MgMn2Au9 (P4/mmm); r2SCAN; largest spin moment within a sphere: 4.40 μB
K3Ca2WO6 (C2/m); r2SCAN+U; nearest neighbours (W–O): 1.95 Å; nearest neighbours (Ca–O): 2.33 Å; nearest neighbours (K–O): 2.64 Å
Au4RuSc5 (P4/mmm, tetragonal); r2SCAN; interband ε2 (3 eV): 8.4; interband ε2 (5 eV): 8.3
C16H20MnN2O18 (P-1); r2SCAN+U+rVV10 shifted to the HSE06 gap; calculated onset above band gap: 0.02 eV; onset of direct absorption at 10 per μm: 3.72 eV; direct absorption at 589 nm: 5.1 per μm; efficiency of an ideal solar cell 0.5 μm thick by direct absorption: 7.9 %
C40 niobium digermanide; r2SCAN; resistivity times mean free path along worst axis: 18.1 ×10⁻¹⁶ Ω m²
Sr2Pd4AuGa3 (P-4m2); r2SCAN; bulk modulus: 89 GPa
FeDy6Te2 (P-62m, hexagonal); r2SCAN+rVV10; colour CIELAB (L*): 75; colour CIELAB (a*): -5; colour CIELAB (b*): 9; colour CIELAB (C*): 10
ordered AgI0.75Br0.25 (I-42m, tetragonal); r2SCAN+rVV10 shifted to the HSE06 gap; refractive index at 589 nm (across c): 2.23; refractive index at 589 nm (along c): 2.24
CaCu4Zn (F-43m); r2SCAN; interband ε2 (0.5 eV): 71; interband ε2 (0.75 eV): 36; interband ε2 (1 eV): 25; interband ε2 (1.25 eV): 16; interband ε2 (1.5 eV): 12; interband ε2 (2 eV): 19
CsThReN4 (P21/m); r2SCAN; volume: 21.5 Å³/atom
C12H17Cl2N2O3Re (P1, triclinic); r2SCAN+rVV10; calculated least direct gap with spin-orbit coupling: 1.41 eV
Mn2Na3Se4 (C2/c, monoclinic); r2SCAN+rVV10; distance to the next valence band of its spin: 0.00 eV
SnZn2 (Imm2, orthorhombic); r2SCAN; resistivity times mean free path along worst axis: 14.6 ×10⁻¹⁶ Ω m²
Ti4Pd3CaO12 (Im-3, cubic); r2SCAN; electrons per atom (filled shells, Pd 4d): 8.5; band centre from the valence band top (filled shells, Pd 4d): -2.01 eV; electrons per atom (filled shells, Ti 3d): 1.9; band centre from the valence band top (filled shells, Ti 3d): -4.77 eV; electrons per atom (filled shells, O 2p): 4.9; band centre from the valence band top (filled shells, O 2p): -4.13 eV
FeVTi4 (C2/m, monoclinic); r2SCAN; plasma frequency: 2.79 eV; rms Fermi velocity: 2.40 ×10⁵ m/s; resistivity times mean free path: 16.2 ×10⁻¹⁶ Ω m²; lowest plasma frequency: 2.21 eV; highest plasma frequency: 3.24 eV; resistivity times mean free path along best axis: 11.9 ×10⁻¹⁶ Ω m²
CuRh2Sb (Fm-3m, cubic); r2SCAN; unscreened plasma energy of free electrons: 5.15 eV; lowest plasmon: 18.55 eV; plasmonic quality −ε1/ε2 at 633 nm: 0.31; sunlight absorbed by an opaque piece: 45 %; daylight through a 10 nm film: 37 %; mean interband ε2 from 800 to 2500 nm: 23